Simulation summary

Formula & Space group & System & Functional & Remark & Result \\
\hline
Sn$_{2}$NiPd & Pmn2$_{1}$ & (100) surface plane, d$_{slab}$ = 7.7 Å & DFT-PBEsol & - & E$_{surf}$ 1.29 J m-2 \\
Pt$_{3}$SiGe & Cmcm & - & DFT-r2SCAN & doubtful: it includes the strain energy of another functional's geometry & mixing energy relative to Pt$_{3}$Ge$_{2}$ and Pt$_{3}$Si$_{2}$ in the Cmcm structure -15.43 meV atom⁻¹ \\
InGa4As5 & R3m & (11-20) surface, 6.2 Å film & DFT-PBE & - & electron affinity 4.58 eV \\
HfSSe & P3m1 & two-dimensional (2D) nanosheet, 5 ML & PBE+D3(BJ) & doubtful & ionisation energy 5.63 eV \\
In5P2As3 & Imm2 & - & DFT-PBEsol & - & mean atomic volume 27.1 A^3/atom \\
AlSc$_{4}$N$_{5}$ & Immm & - & LAK & doubtful & average electron effective mass 0.32 m_0 \\
AlNiRuTi & P4mm & - & DFT-PBE & - & mean atomic volume 13.6 A^3/atom \\
SnSeS & Imma & (110) surface plane, d$_{slab}$ = 10.6 Å & revPBE+D3(BJ) & - & ionisation energy 5.66 eV \\
Zn$_{2}$CdMgS$_{4}$ & R3m & - & vdW-DF-cx & - & directionally averaged hole effective mass (harmonic mean) 0.531 m_0 \\
GaAs & - & (110) film, about 8 Å thick, with Sb for the outermost As & DFT (LDA) & - & calculated band gap 0.51 eV \\
As$_{4}$S$_{3}$Se$_{3}$ & Cm & - & PET-MAD-S 1.6+D3(BJ) (machine-learned potential) & - & mean atomic volume 23.3 A^3/atom \\
TiTlAsSe$_{5}$ & P$\bar{1}$ & - & DFT-r2SCAN & doubtful: it includes the strain energy of another functional's geometry & ΔH$_{f}$ -0.59 eV atom⁻¹ \\
NiZnSn2 & P-3m1 & (10-10) surface, 7.3 Å film & DFT-PBE & - & average distance from each atom to its closest neighbor 2.564 angstrom; slab thickness d between the centres of the outermost atoms 5.771 angstrom; min. internuclear distance 2.533 angstrom \\
Mg$_{2}$NCl & R$\bar{3}$m & neutral vacant magnesium site, vs. pure elements, 28 atoms/cell & DFT-PBEsol & - & defect formation energy 4.82 eV \\
ZrHfN$_{2}$ & P4/mmm & (001) biaxial strain, ε$_{∥}$ = +1% & DFT-r2SCAN & - & DOS near E$_{F}$ (about ±0.4 eV) 0.298 states/eV per atom \\
RbCsCl$_{2}$ & P4/mmm & (110) surface plane, d$_{slab}$ = 6.7 Å & PBE+D3(BJ) & - & ionisation energy 5.72 eV \\